Calculated properties

[r2SCAN meta-GGA] N4Si3 (space group P6_3/m), β-Si3N4-type structure, in tension along [10-11], other stresses relaxed: interatomic distance of the most elongated Si-N neighbor pair at 12.5% strain in tension = 1.833 Å, interatomic distance of the most elongated Si-N neighbor pair at 15% strain in tension = 1.865 Å, interatomic distance of the most elongated Si-N neighbor pair at 17.5% strain in tension = 1.903 Å, interatomic distance of the most elongated Si-N neighbor pair at 20% strain in tension = 1.949 Å, interatomic distance of the most elongated Si-N neighbor pair at 22.5% strain in tension = 2.005 Å, interatomic distance of the most elongated Si-N neighbor pair at 24% strain in tension = 2.075 Å